First-principles data

vdW-DF2 predicts that P₄PdSn₃ (space group Amm2, no. 38) has a density of states within about 0.4 eV of the Fermi level of 0.283 states/eV per atom.